Simulation summary

1. HgKRbTe [F$\bar{4}$3m]: DFT-LDA elastic constant C44 14.67 GPa, Poisson's ratio (Hill average) 0.276, longitudinal speed of sound in a polycrystal 2.504 km/s, transverse speed of sound in a polycrystal 1.393 km/s, elastic Debye temperature 143.2 K
2. Au$_{4}$Cu$_{4}$Ru [I4/mmm]: SevenNet-l3i5 (machine-learned potential) (remark: doubtful: it relaxed to a cell whose proportions differ from the given one's by over 8%) elastic constant C44 38.98 GPa, Poisson's ratio (Hill average) 0.422, longitudinal speed of sound in a polycrystal 3.487 km/s, transverse speed of sound in a polycrystal 1.279 km/s, elastic Debye temperature 175.1 K
3. NiLaO$_{6}$I [P312]: DFT (PBEsol) elastic constant C44 57.91 GPa, largest spin moment on one atom 1.554 μB, Poisson's ratio (Hill average) 0.335, longitudinal speed of sound in a polycrystal 5.855 km/s, transverse speed of sound in a polycrystal 2.918 km/s, elastic Debye temperature 411.6 K
4. CuAgSn6 [R-3]: PET-OMat-S (machine-learned potential) elastic constant C44 6.12 GPa, Poisson's ratio (Hill average) 0.453, longitudinal speed of sound in a polycrystal 2.578 km/s, transverse speed of sound in a polycrystal 0.753 km/s, elastic Debye temperature 86.85 K
5. Cu$_{2}$ScGeP [I4mm]: PET-OMat-S (machine-learned potential) elastic constant C44 15.77 GPa, Poisson's ratio (Hill average) 0.385, longitudinal speed of sound in a polycrystal 4.885 km/s, transverse speed of sound in a polycrystal 2.111 km/s, elastic Debye temperature 287.3 K
6. Hf2Co3Si4 [P-3m1]: PET-OMat-S (machine-learned potential) elastic constant C44 44.03 GPa, Poisson's ratio (Hill average) 0.369, longitudinal speed of sound in a polycrystal 4.960 km/s, transverse speed of sound in a polycrystal 2.262 km/s, elastic Debye temperature 306.7 K
7. AlZnAgPd [F$\bar{4}$3m]: DFT (PBEsol) elastic constant C44 77.27 GPa, Poisson's ratio (Hill average) 0.378
8. Zn$_{5}$ZrSc$_{4}$ [P4/mmm]: PET-OMAD-S (machine-learned potential) elastic constant C44 65.34 GPa, Poisson's ratio (Hill average) 0.285, longitudinal speed of sound in a polycrystal 4.936 km/s, transverse speed of sound in a polycrystal 2.705 km/s, elastic Debye temperature 343.2 K